{"formula": "GaN (gallium nitride)", "case": "Ga-site Pt (Pt_Ga), charge +2, spin 1/2, about Cs symmetry, nucleus: Ga with 4 N at 1.92 to 2.01 Å, 3.28 Å from the atom with the most spin, mean of 2 alike", "xc": "DD-PBE0 on HSE06 geometries", "nuclear quadrupole coupling constant (NQCC) of gallium-69 [MHz]": 24.5, "local spin population from Voronoi analysis [electrons]": 0.006}
{"formula": "monoclinic gallium(III) oxide", "case": "Si–C defect pair (Si_Ga–C_O), charge 0, spin 1/2, on the Ga site with 4 O at a mean 1.84 Å and the O site with 3 Ga at a mean 1.87 Å, about C1 symmetry, nucleus: Ga with 3 O at 1.86 to 1.91 Å and 1 C at 1.89 Å, 1.89 Å from the atom with the most spin", "xc": "PBEsol on HSE06 geometries", "nuclear quadrupole coupling constant (NQCC) of gallium-69 [MHz]": -39.9, "local spin population from Voronoi analysis [electrons]": 0.011}
{"formula": "alpha-aluminum oxide", "sg": "R-3c", "case": "Ga–Ga defect pair (Ga_Al–Ga_Al), charge +1, spin 1/2, about C1 symmetry, nucleus: Ga with 6 O at 1.87 to 2.15 Å, part of the defect, 2.15 Å from the atom with the most spin", "xc": "hybrid DFT (HSE06)", "nuclear quadrupole coupling constant (NQCC) of gallium-69 [MHz]": 18.2, "nuclear quadrupole coupling asymmetry η": 0.20, "local spin population from Voronoi analysis [electrons]": -0.004, "site-projected net spin of s character (PAW sphere) [electrons]": -0.001, "p-projected spin magnetization within the atom's PAW sphere [electrons]": -0.002, "atomic d spin population ρd (PAW sphere) [electrons]": -0.001}
{"formula": "rutile tin dioxide", "sg": "P4_2/mnm", "case": "In–Ga defect pair (In_Sn–Ga_Sn), charge -1, spin 1/2, about Cs symmetry, nucleus: Ga with 6 O at 1.91 to 2.13 Å, part of the defect, 2.13 Å from the atom with the most spin", "xc": "r2SCAN on HSE06 geometries", "nuclear quadrupole coupling constant (NQCC) of gallium-69 [MHz]": -7.68, "local spin population from Voronoi analysis [electrons]": -0.008}
{"formula": "AlN (aluminum nitride)", "case": "H–Ga defect pair (H_i–Ga_Al), charge 0, spin 1/2, about Cs symmetry, nucleus: Ga with 4 N at 1.94 to 1.95 Å, part of the defect, 2.46 Å from the atom with the most spin", "xc": "PBEsol on HSE06 geometries", "remark": "this charge is never the stable one; the sign means little, as η is near 1", "nuclear quadrupole coupling constant (NQCC) of gallium-69 [MHz]": -3.12}